Computed values

When the (001) surface plane of rutile MgF2 [P42/mnm] (7.5 Å thick) is calculated with r2SCAN+D3(BJ), the EA is 1.3 eV.

We ran PBE+U on the (11-20) surface plane of anti-CdI2-type Ti2O (8.9 Å thick) (remark: doubtful: it includes the strain energy of another functional's geometry) and found that its surface formation energy is 2.1 J/m^2.

We ran DFT (r2SCAN) on the (100) surface plane of AuZr2 [I4/mmm] (8.3 Å thick) and found that its surface formation energy is 1.9 J/m^2.

When the (010) surface plane of NiCoSi2 [Pmn21] (15.5 Å thick) is calculated with DFT (r2SCAN), the D(E) averaged from about 0.2 eV below to about 0.2 eV above EF is 0.507 states/eV per atom.

We ran PET-OMAD-S (machine-learned potential) on a substitutional P impurity at the Se site (P_Se) in WTaS3Se [P3m1] (1-in-4 replacement) (remark: doubtful: it includes the strain energy of another functional's geometry) and found that its substitution energy E_sub is 0.9 eV.

When Nb substituting for W in TaW2 [Fmmm] (under -1.2% of biaxial strain in the (001) plane ({110} on the underlying cubic axes), 12.5% Nb) is calculated with DFT (PBE), the a is 3.177 Å, the b-axis lattice constant is 4.519 Å, the c is 13.88 Å, the average of the 14 shortest interatomic distances from the doping site is 2.967 Å and the volume change per atom is 0.697 %.

When a neutral S vacancy (V_S) (next to 6 Mg) in ZnMg4S5 [C2/m] (30-atom simulation cell, with respect to the elemental phases) is calculated with DFT (PBE), the defect formation energy is 4.0 eV.

We ran PET-OMat-S (machine-learned potential) on VNbTi2N4 [Pmmm] and found that its enthalpy of formation is -1.4 eV per atom.

When the (110) surface plane of ZB GaAs (16.3 Å thick) is calculated with HSE06@PBE, the theoretical direct gap Eg,dir is 1.350 eV. Measurements on bulk GaAs (zincblende, F-43m) find a band gap of 1.43 eV.

We ran rev-vdW-DF2 on the (111) surface plane of L12 Pd3Lu (9.3 Å thick) (remark: doubtful: it includes the strain energy of another functional's geometry) and found that its surface formation energy is 1.8 J/m^2.

We ran PET-OMAD-S (machine-learned potential) on the (11-20) surface plane of Pb2SeTe [R-3m] (4.4 Å thick) and found that its surface formation energy is 0.3 J/m^2.

When Al2YLaO6 [P4/mmm] is calculated with MACE-MPA-0 (machine-learned potential), the energy relative to the composition-weighted average of LaAlO3 and YAlO3 in their Pm-3m forms is 2.918 meV per atom.

When Sb substituting for Se (next to 3 Cr) in CrPtSe4 [P-3m1] (1 in 16) is calculated with rev-vdW-DF2, the D(E) averaged from about 0.4 eV below to about 0.4 eV above EF is 0.317 states/eV per atom, the spin polarisation in the vicinity of the Fermi level is 28.07 %, the net spin magnetization integrated over the cell is 9.594 μB and the maximum site-projected spin moment is 2.811 μB.

When Ti3Cr2N5 [R-3m] is calculated with MACE-MPA-0 (machine-learned potential) (remark: not the ground state), the shear modulus (VRH average) is 113.5 GPa, the E_VRH is 291.4 GPa, the C11 is 377.8 GPa, the C12 is 141.7 GPa, the C13 is 165.1 GPa and the C33 is 325.9 GPa.

We ran DFT (PBEsol) on Ag substituting for Cu (3-fold site) in covellite CuS [P63/mmc] (4.17% Ag) and found that its a is 3.765 Å, its c is 16.15 Å, its average of the 3 shortest interatomic distances from the doping site is 2.319 Å and its volume change per atom is 1.010 %.

When a neutral Cu-on-Ag antisite in AgCuAl3 [P3m1] (30-atom cell, from the pure elements) is calculated with DFT (PBEsol), the defect formation energy is -0.4 eV.

We ran DFT (PBEsol) on the (110) surface plane of Ga2IrLi [Fm-3m] (6.4 Å thick) and found that its surface formation energy is 1.2 J/m^2.

When a substitutional P impurity at the O site (P_O) (next to 2 Zr) in TiZrPb2O6 [Pmm2] (P doping level: 16.7%) is calculated with DFT (PBE), the average of the 2 shortest interatomic distances from the doping site is 2.808 Å and the volume change per atom is 18.81 %.

When the (11-20) surface plane of MgSiAs2 [P3m1] (10.1 Å thick) is calculated with PBEsol+D3(BJ), the ionisation energy is 4.7 eV.

We ran DFT (PBEsol) on a substitutional F impurity at the O site (F_O) in rutile TiO2 (-1.2% biaxial strain in the (001) plane, 1/16 doping) and found that its substitution energy E_sub is -0.3 eV.

We ran DFT (PBEsol) on TaSiC2 [P3m1] and found that its a is 3.213 Å and its c is 10.89 Å.

We ran DFT-LDA on the (111) surface plane of L12 NiFe3 [Pm-3m] (6.0 Å thick) (remark: doubtful: it includes the strain energy of another functional's geometry) and found that its surface formation energy is 3.0 J/m^2.

When a substitutional B impurity at the C site (B_C) in Si2CGe [P63mc] (1-in-8 replacement) is calculated with GFN1-xTB (tight binding), the D(E) averaged from about 0.4 eV below to about 0.4 eV above EF is 0.105 states/eV per atom.

We ran DFT (r2SCAN) on neutral Sb on the Ni site (Sb_Ni) in half-Heusler NiLuSb [F-43m] (24-atom supercell) and found that its theoretical E_gap (HOMO-LUMO) is 0.000 eV.